First-principles data

crystal & symmetry & case & functional & remark & result \\
\hline
amorphous 3:1:1 indium-gallium-zinc oxide & - & In atom (bonded to 5 O; 2.55 Å from the defect) at interstitial H (charge -1; as H on metal; nearest metals Zn at 1.6 Å, In at 2.3 Å, In at 2.6 Å, Zn at 3.7 Å and Ga at 3.7 Å) & r²SCAN & such values missed their lab check, which had only other elements; a learned potential made the glass; usually not the lowest form at this charge; includes a lasting rearrangement of the glass & quadrupole coupling constant C_Q of ¹¹⁵In -273 MHz; electric field gradient asymmetry parameter 0.21 \\
hydroxylated α-quartz SiO₂(101̄0) with 7.6 vicinal Si–OH per nm² & - & band of the O-H stretch of hydrogen-bonded OH bonded to Si (the higher in wavenumber of 2 such; one mode per cell) at the reacting site after the step O-H* + HfCl4 → O-HfCl3* + HCl, lateral cell size 1.3 nm² & rev-vdW-DF2 & not checked against measurements; the product may have lower forms & infrared intensity I_⊥ (per cell, field perpendicular to the surface plane) 0.6 km/mol \\
clean Ge(111)-2×2 with adatoms & - & reaction Si3H8(g) → Si2H5* + SiH3* (dissociative adsorption; Si2H5 goes to the Ge rest atom and SiH3 to the Ge adatom) at an adatom and the nearest rest atom (bare Ge and bare Ge), 1.66 nm² cell & r²SCAN+rVV10 & - & ΔZPE‡ (transition state minus adsorbed state) -0.02 eV; zero-point vibrational contribution to the energy of the activated complex, relative to the separated reactants -0.01 eV; zero-point energy correction to the adsorption energy before reaction 0.01 eV; change in zero-point energy from the separated reactants to the product 0.03 eV \\
GaSb (F-43m) with Si on 3.12% of the Sb sites (5.5×10²⁰ cm⁻³) & - & periodic array of neutral dopants, at the undoped r2SCAN+rVV10 lattice, no spin-orbit coupling & TASK on r²SCAN geometries & not checked against measurements & band velocity at E_F normalised to the undoped value after correction for band folding by the dopant array 0.99; unfolded-band spectral weight at k_F 99 %; fraction of the band's weight on silicon at the Fermi surface 1.4 %; contribution of the replaced host atom to the band at the Fermi surface before doping 2.4 % \\
Ni2Si & Pnma & Re on Si's site & RPBE on r²SCAN geometries & not checked against measurements & heat of solution of rhenium (references: bulk Re and bulk Si) 3.18 eV \\
amorphous 5:1:6 indium-gallium-zinc oxide & - & O atom (bonded to 2 In and 2 Zn at 2.02 to 2.22 Å), non-defective cell, melt-quench realization 5 & r²SCAN & such values missed their lab check; a learned potential made the glass & ¹⁷O quadrupole coupling C_Q (eQV_zz/h) -1.95 MHz; electric field gradient asymmetry parameter 0.64 \\
romarchite (SnO) & - & N_O–V_O complex, charge +1, C1 symmetry, atom: the defect's N, with 4 Sn as neighbours & r²SCAN & - & largest eigenvalue of the on-site force-constant matrix (all other atoms held fixed) 15.7 eV/Å²; middle eigenvalue of the on-site force-constant matrix with all other atoms held fixed 9.23 eV/Å²; smallest eigenvalue of the on-site force-constant matrix with all other atoms held fixed 8.95 eV/Å² \\
amorphous In-Ga-O with In:Ga = 1:2 & - & O atom (bonded to 1 In and 2 Ga; 3.32 Å from the defect) at an O vacancy (charge 0; the missing O was bonded to 3 In and 1 Ga; nearest metals Ga at 1.8 Å, In at 2.0 Å, In at 2.0 Å, In at 2.8 Å and In at 3.6 Å) & r²SCAN & not checked against measurements; a learned potential made the glass; with the core hole its sign may differ & initial-state O 1s core-level binding energy shift relative to the O average in the defect-free film 0.13 eV; change in the atom's initial-state O 1s binding energy on introducing the defect 0.15 eV \\